First-principles data

At the HISS level, a silver substitutional on iridium (Ag_Ir) (next to 8 Cu, 2 Ir and 2 Pt) in intermetallic Ir3PtCu4 (C2/m) (with 8.33% silver) shows a density of states within about 0.4 eV of the Fermi energy of 0.532 states/eV per atom.
At the r²SCAN level, intermetallic SrScPt2In (I-4m2) shows a density of states within about 0.4 eV of the Fermi energy of 0.613 states/eV per atom.
At the PBEsol+DMFT level, PdSbF6 (Fm-3m) shows a largest long-lived d-shell local moment in the paramagnetic state of 1.707 μ_B and a largest instantaneous d-electron local moment of 1.834 μ_B.
At the r²SCAN+SOC level, a gold substitutional on zinc (Au_Zn) in intermetallic CaPtZnAl2 (I4mm) (substituted fraction x = 1/9) shows a density of states within about 0.4 eV of the Fermi energy of 0.454 states/eV per atom.
At the r²SCAN level, intermetallic Rh3Co4 (R3m) shows a density of states within about 0.4 eV of the Fermi energy of 1.042 states/eV per atom, a DOS spin polarization near EF of -42.50 % and a maximum local spin moment of 2.171 μ_B.
At the PET-MAD-S 1.6+D3(BJ) (machine-learned potential) level, ZnCdSiF8 (Cm) shows a V/N of 11 Å^3/atom.
At the HSE06 level, a Mg2Cd2Se3Te(11-20) slab (R3m) (film 4.3 angstroms in thickness) shows a VBM depth below vacuum of 6.5 eV.
At the OFR2 level, a neutral missing ruthenium atom (v_Ru) (site 2 of 2) in intermetallic Ru2CoNiAl4 (P4/mmm) (32-atom simulation cell) (remark: doubtful: the average over energy may be far from the value at the Fermi level itself, and can even change the other way) shows a density of states within about 0.4 eV of the Fermi energy of 0.326 states/eV per atom.